Calculated properties

At the optB88-vdW level, an Ag_Al center (next to 6 Al and 8 Ru) in tetragonal Ru₂Al₃ [I4/mmm] (1 in every 15 substituted) shows a density of states within about 0.4 eV of the Fermi level of 0.353 states/eV per atom.

According to HSE03, orthorhombic Hf₂ZrNbN₄ [Pmm2] has a density of states within about 0.4 eV of the Fermi level of 0.287 states/eV per atom.

At the GGA-PBEsol level, a Srᵢ× center in rhombohedral Sr₂IrZn [R3m] (28 atoms per supercell) shows a density of states within about 0.4 eV of the Fermi level of 0.616 states/eV per atom.

At the HSE level, the (010) surface of BaSrCdAs2 [Cmc21] (8.7 Å film) shows an electron affinity of 1.71 eV.

At the HSE level, tetragonal AgCu₂Zn₃ [P4/mmm] shows a density of states within about 0.2 eV of the Fermi level of 0.197 states/eV per atom.

According to GGA-PBEsol, B substituting for C (next to 3 Hf, 1 Nb and 2 V) in VHf2NbC4 [P-1] (1 in 16) has a density of states within about 0.4 eV of the Fermi level of 0.371 states/eV per atom.

At the r²SCAN+SOC level, the (110) surface of Ba2Cd [I4/mmm] (8.9 Å film) shows a work function of 2.50 eV.

According to PET-OMat-S (machine-learned potential), Hf2PdNi3Al2 [P3m1] has a bulk modulus of 150 GPa.

At the PET-OMat-S+D3(BJ) (machine-learned potential) level, a Si_C center (site 2 of 2) in orthorhombic C₃N [Cmmm] (1 in every 24 substituted) shows a substitution energy of 4.24 eV.

According to r²SCAN, the (110) surface of MnFe3Ni2 [P4mm] (4.0 Å film) (remark: doubtful: this method may have relaxed the cell to another structure than the given one) has a surface energy of 2.10 J/m².

According to vdW-DF-cx, orthorhombic Zr₃Sn [Pmmn] has a density of states within about 0.4 eV of the Fermi level of 0.947 states/eV per atom.

At the PBEsol+DMFT level, tetragonal Co₂B [I4/mcm] shows a largest lasting moment of a d shell in the paramagnet of 0.454 μB and a largest instantaneous moment of a d shell of 1.493 μB.